Q: What does rev-vdW-DF2//r2SCAN+rVV10 give for the removal of one surface atom as CF3(g) on F-covered diamond(100) at 23.7 F atoms/nm², starting from the clean (2×1) symmetric-dimer surface (1.01 nm² surface cell) (remark: not checked against measurements; a rebuilt layer, which a real surface needn't reach; an upper bound; r2SCAN+rVV10's magnetism here may be an artefact)?
A: The ΔE_rem (minimum over sites found, any ligands supplied by the surface) is 3.45 eV.

Task: estimate the rev-vdW-DF2//r2SCAN+rVV10 result for the removal of one surface atom as SiF4(g) on Si0.5Ge0.5(100)-(2×1), with one H on each dimer atom, after replacing 4.9 H per nm² by F (1.23 nm² cell) (remark: not checked against measurements; a rebuilt layer, which a real surface needn't reach; an upper bound; one random arrangement of the alloy).
Answer: ΔE_rem (minimum over sites found, any ligands supplied by the surface) 1.84 eV

Q: What does HSE06//r2SCAN+rVV10 give for the removal of one surface atom as SiH2(g) on Si(111):H with one H on every top-layer Si atom, plus 3.5 adsorbed H per nm² (1.15 nm² surface cell) (remark: not checked against measurements; a rebuilt layer, which a real surface needn't reach; an upper bound)?
A: The ΔE_rem (minimum over sites found, any ligands supplied by the surface) is 4.25 eV.

Task: estimate the rev-vdW-DF2//r2SCAN+rVV10 result for the removal of one surface atom as AlCl3(g) on Cl/Al(111) with 10.9 Cl atoms nm⁻² adsorbed on the originally clean surface (0.83 nm² surface cell) (remark: not checked against measurements; a rebuilt layer, which a real surface needn't reach; an upper bound).
Answer: ΔE_rem (minimum over sites found, any ligands supplied by the surface) 1.25 eV

Task: estimate the HSE06//r2SCAN+rVV10 result for the removal of one surface atom as SiCl4(g) on β-phase Si3N4(0001) with 6.0 nm⁻² OH and 6.0 nm⁻² NH, with 6.0 nm⁻² OH exchanged for Cl (1.50 nm² surface cell) (remark: not checked against measurements; an upper bound; the starting surface has a lower form).
Answer: ΔE_rem (minimum over sites found, any ligands supplied by the surface) 7.38 eV

Task: estimate the rev-vdW-DF2//r2SCAN+rVV10 result for the removal of one surface atom as CuBr2(g) on initially bare Cu(111), after adsorbing 13.7 Br per nm² (0.66 nm² cell) (remark: not checked against measurements; a rebuilt layer, which a real surface needn't reach; an upper bound).
Answer: ΔE_rem (minimum over sites found, any ligands supplied by the surface) 1.94 eV

Task: estimate the r2SCAN+rVV10 result for the removal of one surface atom as AlI3(g) on initially clean RuAl(110) after adsorption of 12.0 I atoms per nm² (1.00 nm² surface cell) (remark: not checked against measurements; a rebuilt layer, which a real surface needn't reach; an upper bound; r2SCAN+rVV10's magnetism here may be an artefact).
Answer: ΔE_rem (minimum over sites found, any ligands supplied by the surface) 0.98 eV

Q: What does rev-vdW-DF2//r2SCAN+rVV10 give for the removal of one surface atom as H2O(g) on initially uncovered monoclinic-phase HfO2 (-111) facet following adsorption of 1.5 HCl per square nanometre (1.31 nm² surface cell) (remark: not checked against measurements; an upper bound)?
A: The ΔE_rem (minimum over sites found, any ligands supplied by the surface) is 2.48 eV.

Q: What does HSE06//r2SCAN+rVV10 give for the removal of one surface atom as InCl3(g) on hydroxylated bixbyite In2O3(111) (3.4 bridging OH nm⁻²) after exchange of 2.3 OH nm⁻² for Cl (1.78 nm² surface cell) (remark: not checked against measurements; an upper bound)?
A: The ΔE_rem (minimum over sites found, any ligands supplied by the surface) is 7.12 eV.

Task: estimate the RPBE//r2SCAN+rVV10 result for the removal of one surface atom as AlF3(g) on rearranged configuration of F-bearing a-Al2O3 after F-for-O substitution (0.9 O nm⁻², 2 F per O) (1.11 nm² surface cell) (remark: not checked against measurements; an upper bound; one patch of a glass that a learned potential made).
Answer: ΔE_rem (minimum over sites found, any ligands supplied by the surface) 3.06 eV

Task: estimate the rev-vdW-DF2//r2SCAN+rVV10 result for the removal of one surface atom as ZnBr2(g) on initially bare wurtzite ZnO(10-10) after substituting 2 Br for each of 0.7 O per nm² (1.34 nm² surface cell) (remark: not checked against measurements; an upper bound).
Answer: ΔE_rem (minimum over sites found, any ligands supplied by the surface) 3.08 eV

Q: What does rev-vdW-DF2//r2SCAN+rVV10 give for the removal of one surface atom as GeBr4(g) on Br adsorbed on clean Ge(100)-p(2×2) with tilted dimers, 12.5 atoms/nm² (1.28 nm² surface cell) (remark: not checked against measurements; a rebuilt layer, which a real surface needn't reach; an upper bound)?
A: The ΔE_rem (minimum over sites found, any ligands supplied by the surface) is 1.69 eV.

Q: What does HSE06//r2SCAN+rVV10 give for the removal of one surface atom as H2S(g) on monolayer MoS2, after adsorbing 11.5 H per nm² (1.40 nm² cell) (remark: not checked against measurements; a rebuilt layer, which a real surface needn't reach; an upper bound)?
A: The ΔE_rem (minimum over sites found, any ligands supplied by the surface) is -1.34 eV.

Q: What does RPBE//r2SCAN+rVV10 give for the removal of one surface atom as TiBr4(g) on HBr-adsorbed anatase TiO2(101) (7.8 HBr/nm², initially bare) (1.16 nm² surface cell) (remark: not checked against measurements; a rebuilt layer, which a real surface needn't reach; an upper bound)?
A: The ΔE_rem (minimum over sites found, any ligands supplied by the surface) is 0.39 eV.

Task: estimate the RPBE//r2SCAN+rVV10 result for the removal of one surface atom as IrF(g) on F/Ir(111) with 1.3 F atoms nm⁻² adsorbed on the originally clean surface (0.76 nm² surface cell) (remark: not checked against measurements; an upper bound).
Answer: ΔE_rem (minimum over sites found, any ligands supplied by the surface) 7.21 eV

Q: What does r2SCAN+rVV10 give for the removal of one surface atom as GaCl3(g) on GaN(0001) with 75% of the surface Ga atoms terminated by OH and 25% by H2O, after adsorption of 5.7 HCl/nm² (1.05 nm² surface cell) (remark: not checked against measurements; a rebuilt layer, which a real surface needn't reach; an upper bound; the polar slab has an unscreened field; the starting surface has a lower form)?
A: The ΔE_rem (minimum over sites found, any ligands supplied by the surface) is 3.31 eV.

Q: What does rev-vdW-DF2//r2SCAN+rVV10 give for the removal of one surface atom as ZnCl2(g) on InGaZnO4 (amorphous, initially bare) after HCl adsorption to a surface coverage of 1.7 per square nanometer (1.16 nm² surface cell) (remark: not checked against measurements; a rebuilt layer, which a real surface needn't reach; an upper bound; one patch of a glass that a learned potential made)?
A: The ΔE_rem (minimum over sites found, any ligands supplied by the surface) is 2.96 eV.

Q: What does rev-vdW-DF2//r2SCAN+rVV10 give for the removal of one surface atom as RhO2(g) on O/Rh(100) with 20.9 O atoms nm⁻² adsorbed on the originally clean surface (1.15 nm² surface cell) (remark: not checked against measurements; a rebuilt layer, which a real surface needn't reach; an upper bound; its electronic state is in doubt; r2SCAN+rVV10's magnetism here may be an artefact; this coverage is unstable against its neighbours, or a lower structure was missed)?
A: The ΔE_rem (minimum over sites found, any ligands supplied by the surface) is 5.90 eV.

Q: What does RPBE//r2SCAN+rVV10 give for the removal of one surface atom as Ru(g) on Cl/Ru(0001) with 5.3 Cl atoms nm⁻² adsorbed on the originally clean surface (0.76 nm² surface cell) (remark: not checked against measurements; an upper bound)?
A: The ΔE_rem (minimum over sites found, any ligands supplied by the surface) is 7.12 eV.

Task: estimate the r2SCAN+rVV10 result for the removal of one surface atom as SnF4(g) on F-terminated rutile SnO2(110) (terminal fluorine 4.7 nm⁻², bridging fluorine 4.7 nm⁻²) with HF then adsorbed at a coverage of 1.6 nm⁻² (1.29 nm² surface cell) (remark: not checked against measurements; an upper bound; sensitive to the slab's thickness).
Answer: ΔE_rem (minimum over sites found, any ligands supplied by the surface) 4.27 eV

Task: estimate the rev-vdW-DF2//r2SCAN+rVV10 result for the removal of one surface atom as H2O(g) on reconstructed fluorinated monoclinic ZrO2(-111) surface bearing F, after adsorption of 6.0 HF/nm² (1.33 nm² surface cell) (remark: not checked against measurements; a rebuilt layer, which a real surface needn't reach; an upper bound).
Answer: ΔE_rem (minimum over sites found, any ligands supplied by the surface) 1.49 eV

Task: estimate the r2SCAN+rVV10 result for the removal of one surface atom as NiI(g) on NiSi(010) (Pnma, b < a and b < c) with 7.1 I atoms per nm² adsorbed on the clean surface (1.13 nm² surface cell) (remark: not checked against measurements; a rebuilt layer, which a real surface needn't reach; an upper bound; the starting surface has a lower form).
Answer: ΔE_rem (minimum over sites found, any ligands supplied by the surface) 5.11 eV

Task: estimate the RPBE//r2SCAN+rVV10 result for the removal of one surface atom as H2O(g) on hydroxylated bixbyite Y2O3(111) (3.1 bridging OH/nm²) after adsorption of 2.1 HF/nm² (1.94 nm² surface cell) (remark: not checked against measurements; an upper bound).
Answer: ΔE_rem (minimum over sites found, any ligands supplied by the surface) 0.79 eV

Task: estimate the rev-vdW-DF2//r2SCAN+rVV10 result for the removal of one surface atom as TiCl4(g) on TiN(111), with a full layer of O in the places of the next N, after adsorbing 6.5 Cl per nm² (0.93 nm² surface cell) (remark: not checked against measurements; a rebuilt layer, which a real surface needn't reach; an upper bound).
Answer: ΔE_rem (minimum over sites found, any ligands supplied by the surface) 1.11 eV